Calculated properties

The As-Pt pair (As(Si)–Pt(Si)) in diamond cubic silicon (Fd-3m) (charge -1, spin 1, about C3v symmetry, nucleus: Si with 4 Si at 2.36 Å, 5.93 Å from the atom with the most spin, mean of 6 alike) was studied in PBEsol on HSE06 geometries (remark: the ground state is unsure; sensitive to the k-mesh; the isotropic part lacks core polarization), where its isotropic ²⁹Si hyperfine coupling a equals -24.4 MHz and its axial ²⁹Si hyperfine coupling b (A∥ = a + 2b) equals -1.37 MHz.